{"formula": "BaCdGeTe4", "sg": "Ama2", "xc": "r2SCAN+rVV10", "bulk modulus [GPa]": 26}
{"formula": "In4SnSe4", "sg": "Pa-3", "xc": "r2SCAN+rVV10", "shear modulus [GPa]": 16, "Young's modulus [GPa]": 40}
{"formula": "Zr6Ru7Ga16", "sg": "Fm-3m", "xc": "r2SCAN", "mean energy of a set of vacancies [eV]": 0.41}
{"formula": "Cu2ZnIn2S5", "sg": "C2221", "xc": "HSE06", "calculated band gap [eV]": 1.49}
{"formula": "ReB3 (10-10)", "sg": "P-6m2", "xc": "r2SCAN", "adsorption energy of whole CH4 in r2SCAN [eV]": -0.25}
{"formula": "ZrSnO4 (111)", "sg": "P2/c", "case": "against: InP", "xc": "HSE06, as a correction to r2SCAN", "remark": "about 0.4 eV less on a face of like energy", "ionisation energy by HSE06 [eV]": 8.47, "electron affinity by HSE06 [eV]": 3.23}
{"formula": "Cu6ZrO8 (311)", "sg": "Fm-3m", "xc": "r2SCAN", "surface energy [J/m²]": 1.19}
{"formula": "Tb2MgGe2", "sg": "P4/mbm", "xc": "r2SCAN", "energy of the cheapest swap of two unlike atoms [eV]": 2.12}